DFT results

ordered SrTe0.75Se0.25 [Pm-3m] | PBE (remark: doubtful: it includes the strain energy of another functional's geometry) | enthalpy of mixing ΔH_mix from the Fm-3m end members SrTe and SrSe: 26.95 meV/atom